First-principles data

According to r²SCAN, Nb2VRu (#123) has an unscreened Drude plasma energy of 5.30 eV, a smallest principal value of unscreened ħω_p of 4.58 eV, a lowest bulk plasmon energy of 10.89 eV, a Q_LSP (−ε′/ε″) at 633 nm of 0.11, a solar absorptance at zero transmittance of 36 % and a visible transmittance T_vis at a film thickness of 10 nm of 18 %.